With HSE06, we obtain for the B-Mn pair (B_Ga–Mn_Ga) in GaN (gallium nitride) (charge +1, spin 3/2, about C1 symmetry, nucleus: Mn with 4 N at 1.87 to 1.94 Å, part of the defect and with the most spin) (remark: not checked against measurements) a quadrupole coupling eQVzz/h of ⁵⁵Mn of -76.1 MHz and a field-gradient asymmetry η of 0.60. Calculations on Mn on Si's site in 3C-SiC (space group F-43m) (3C polytype, charge 0, spin 3/2, about Cs symmetry, nucleus: Mn with 4 C at 1.97 to 1.99 Å, part of the defect and with the most spin) with PBEsol on HSE06 geometries (remark: not checked against measurements) yield a quadrupole coupling eQVzz/h of ⁵⁵Mn of -54.7 MHz.